First-principles data

Calculations on lanthanum gold gallium silicide (La2Au4GaSi3) (space group P-4m2, tetragonal) with r2SCAN yield an electronic DOS in a window of about ±0.4 eV centered on the Fermi energy of 0.338 states/eV per atom.
Calculations on the Ti-Al compound TiAl (space group R-3m, rhombohedral) with HISS yield an electronic DOS in a window of about ±0.2 eV centered on the Fermi energy of 0.635 states/eV per atom and a Fermi velocity averaged over the Fermi surface of 4.577 10⁵ m/s.
Calculations on the (010) facet of zirconium vanadium nitride (Zr2VN3) (space group Immm, orthorhombic) (4.5 Å film) with PBEsol yield a magnetization M of 0.2 μB per atom.
With HSE06, we obtain for the (11-20) facet of Cd3HgS2Se2 (space group R3m, rhombohedral) (10.5 Å film) an electron affinity of 4.3 eV.
With r²SCAN+rVV10, we obtain for the (100) surface of Ni5Zn2As (space group I4/mmm) (7.2 Å film) a surface energy γ of 2.1 J/m^2.
With EAM (force field), we obtain for the Ag-Au-Cu compound Ag4Au2Cu (space group Immm, orthorhombic) a V/N of 16 A^3/atom.
With r2SCAN, we obtain for copper gold aluminum selenide (CuAuAl2Se4) (space group I-4, tetragonal) a direction-averaged hole mass m_h (harmonic mean) of 0.474 m0, a Voigt–Reuss–Hill shear modulus of 17.22 GPa, a Hill-averaged Young's modulus of 47.76 GPa, a Poisson's ratio (Hill) of 0.387, an isotropic aggregate V_P of 4.034 km/s and a polycrystalline shear wave velocity of 1.734 km/s.
With HSE06, we obtain for the (10-10) facet of magnesium iridium antimonide (Mg2Ir3Sb) (space group P-3m1, trigonal) (15.3 Å film) a work function Φ of 4.2 eV.
Calculations on the (110) surface of Mg3Zn2In (space group P4/mmm) (9.2 Å film) with HSE06 (remark: doubtful: it includes the strain energy of another functional's geometry) yield a surface energy γ of 0.7 J/m^2.
Calculations on magnesium mercury sulfide (MgHgS2) (space group P1, triclinic) with HISS yield a calculated widest band gap in the vicinity of the Fermi level of 2.518 eV and a calculated energy of the lowest unoccupied state relative to the highest occupied state of 2.518 eV.
With SCAN+rVV10, we obtain for neutral P_As (site 2 of 7) in In8PAs7 (space group Pm, monoclinic) (32-atom cell, from the pure elements) (remark: doubtful: it includes the strain energy of another functional's geometry) a defect formation enthalpy ΔH_f of 0.0 eV.
With optB88-vdW, we obtain for the (10-10) surface of PtAgBi2 (space group P-3m1) (7.7 Å film) an electronic DOS in a window of about ±0.2 eV centered on the Fermi energy of 0.471 states/eV per atom.
Calculations on Se_S (site 2 of 3) in NbW2S3Te3 (space group Cm, monoclinic) (1 in 9) with BEEF-vdW (remark: doubtful: it includes the strain energy of another functional's geometry) yield a substitutional energy of 0.5 eV.
With PBEsol, we obtain for neutral Va_Si in tungsten silicide (W2Si) (space group I4/mcm, tetragonal) (24-atom cell, Si-rich) a defect formation enthalpy ΔH_f of 2.3 eV.
Calculations on the (010) surface of CdHgZnSe3 (space group Cm) (8.4 Å film) with HISS yield an IP of 6.4 eV.
With HSEsol, we obtain for Ra_Ba (site 1 of 3) in barium antimonide (Ba5Sb4) (space group P21/c, monoclinic) (1 in 20) a calculated widest band gap in the vicinity of the Fermi level of 0.676 eV and a calculated energy of the lowest unoccupied state relative to the highest occupied state of 0.676 eV.